First-principles data

Calculations on Te2MoO9 (space group P-3m1) (at 3 GPa) with GGA-PBEsol yield a mean electron effective mass of 0.24 m_e.
With GGA-PBE, we obtain for h-boron nitride (at 3 GPa) a mean electron effective mass of 0.44 m_e.
With rVV10, we obtain for lead tin iodide (Pb2SnI6) (space group No. 164) a mean electron effective mass of 0.31 m_e.
With GGA-PBEsol, we obtain for barium strontium zirconium oxide (BaSrZr2O6) (space group No. 225) a mean electron effective mass of 0.48 m_e.
Calculations on Ag2BaGeS4 (space group No. 121) ((001) biaxial strain, ε = +2%) with GGA-PBEsol (remark: doubtful: the gap is so narrow that the bands may be inverted) yield a mean electron effective mass of 0.19 m_e.
With PW91, we obtain for yttrium scandium indium nitride (YSc2InN4) (space group No. 66) a mean electron effective mass of 0.28 m_e.
Calculations on Y3Sc4N7 (space group C2/m) (C2/m order with 48% unlike pairs) with LAK (remark: doubtful) yield a mean electron effective mass of 0.26 m_e.
With GGA-PBEsol, we obtain for TlSbO3 (space group No. 148) a mean electron effective mass of 0.67 m_e.
With PBE+D3(BJ), we obtain for In2SeS (space group No. 186) a mean electron effective mass of 0.11 m_e.
With mBJ, we obtain for ZnHgSeTe (space group R3m) a mean electron effective mass of 0.08 m_e.
With r2SCAN meta-GGA, we obtain for Mg5Zn2O7 (space group C2/m) (+4.5% uniaxial strain along [010]) a mean electron effective mass of 0.33 m_e.
Calculations on NaBiSn2O6 (space group P4mm) with mBJ yield a mean electron effective mass of 0.32 m_e.
With r2SCAN meta-GGA, we obtain for zirconium hafnium oxide (ZrHfO4) (space group No. 14) (remark: doubtful) a mean electron effective mass of 0.82 m_e.
With GGA-PBE, we obtain for AlCuSi2O6 (space group No. 15) a mean electron effective mass of 0.63 m_e.
Calculations on HfSiC2 (space group Cm) (+6.75% shear strain between [010] and [100]) with GGA-PBEsol (remark: doubtful: the k-points may have missed a band edge, or a crossing of bands) yield a mean electron effective mass of 0.56 m_e.
Calculations on Li5PS4Cl2 (space group No. 38) with rev-vdW-DF2 yield a mean electron effective mass of 1.27 m_e.
With SCAN, we obtain for strontium hafnium tin oxide (Sr3Hf2SnO9) (space group No. 123) a mean electron effective mass of 0.43 m_e.
With DFT-LDA, we obtain for an ultrathin sheet of Mo2SSe3 (isotropic in-plane strain of +1.6%) a mean electron effective mass of 0.51 m_e.
Calculations on scandium gallium nitride (Sc4GaN5) (space group No. 12) ((100) biaxial strain, ε = -2%) with GGA-PBE yield a mean electron effective mass of 0.29 m_e.
With GGA-PBEsol, we obtain for potassium lithium niobium oxide (KLiNb2O6) (space group No. 146) a mean electron effective mass of 1.11 m_e.
With GGA-PBEsol, we obtain for thorutite (thorium titanate) (+3% [001] uniaxial strain) (remark: doubtful) a mean electron effective mass of 1.66 m_e.
With GLLB-SC, we obtain for cadmium zinc chloride (Cd2ZnCl6) (space group No. 12) ((010) biaxial strain, ε = +1.6%) a mean electron effective mass of 0.45 m_e.
With GGA-PBE, we obtain for CsLi3O2 (space group P-3m1) a mean electron effective mass of 0.49 m_e.
Calculations on Cd2SSe (space group No. 156) ((0001) biaxial strain, ε = -1%) with GGA-PBEsol yield a mean electron effective mass of 0.07 m_e.
With mBJ, we obtain for MgZnGe2O6 (space group R3) (+2.4% uniaxial strain along [11-20]) a mean electron effective mass of 0.37 m_e.
With GGA-PBE, we obtain for BP (boron phosphide) (space group No. 166) a mean electron effective mass of 0.35 m_e. In the lab, BP (zincblende, F-43m) shows an electron mass of 0.67 m_e (300 K).
Calculations on cubic BTO (space group No. 221) with r2SCAN meta-GGA yield a mean electron effective mass of 0.63 m_e. In the lab, BaTiO3 (phase not stated) shows an electron mass of 10 m_e (smallest effective mass, slightly oxygen-deficient).
With GGA-PBEsol, we obtain for indium gallium nitride (InGaN2) (space group No. 8) (-2.25% (010) biaxial strain, out-of-plane dimension fixed) a mean electron effective mass of 0.09 m_e.
With DFT-LDA, we obtain for PtSn2S5Se (space group No. 156) a mean electron effective mass of 0.35 m_e.
Calculations on MnZnTe2 (space group P-4m2) (+0.75% biaxial strain in the (001) plane) with GGA-PBEsol yield a mean electron effective mass of 0.67 m_e.
With DFT-LDA, we obtain for Zn2Ga2O5 (space group P63/mmc) a mean electron effective mass of 0.20 m_e.
Calculations on BiBr3 (bismuth tribromide) (space group No. 182) with GLLB-SC (remark: doubtful: the result may have an error that comes from the set-up or the analysis) yield a mean electron effective mass of 0.42 m_e.